First-principles data

formula, symmetry, system, method, result
Rb4ClBr3, "Pm-3m, cubic", -, DD-RSH-CAM, computed band gap Eg 7.88 eV
La2C2N4ClF, "Pm, monoclinic", -, r²SCAN+SOC, ΔEf -1.66 eV per atom
GaAl5N6, P3m1, -, optB86b-vdW, computed Eg^dir 3.315 eV
Sn2CGe, P63mc, -3.6% biaxial strain in the (10-10) plane, PET-OMat-S (machine-learned potential), lowest zone-center optical phonon frequency (negative if imaginary) 20.65 cm^-1